Calculated properties

Within PBEsol, CuAlCr$_{4}$S$_{8}$ (F-43m, no. 216) (biaxially strained by -2% in the (111) plane) is found to have a net magnetic moment of 0.8 μB/atom. YGaN$_{2}$ (P3m1, no. 156) was studied in PBEsol (remark: doubtful), where its static dielectric constant equals 14.